{"formula": "H interstitial in 5:1:6 (In:Ga:Zn) amorphous In-Ga-Zn oxide", "case": "number of atoms: 162, sample index: 1, Fermi level: CBM, reference: ½H2", "xc": "DD-PBE0", "remark": "a learned potential made the glass; the activation energy is too high, to judge by measurements", "sum of the lowest formation energy and the long-range migration barrier, charge +1 [eV]": 0.23}
{"formula": "clean Pt(111)", "case": "MoCl5 adsorbed on a full inhibitor layer of trimethoxy(propyl)silane (bound by Si(nPr)(OMe)3 → SiC6H15O3* + ½ H2; 1.8 per nm²), 1.67 nm² surface unit cell, gas-phase pressure of 10 Pa", "xc": "transition-state theory on r2SCAN+rVV10", "remark": "not checked against measurements; it binds more strongly between the inhibitors; the adsorbed precursor is ionized, so this holds only at about one per cell; with estimated vibrations", "log10 of the equilibrium site occupancy (fraction of sites) by the intact molecule at 400 °C, neglecting reactions": -2.4}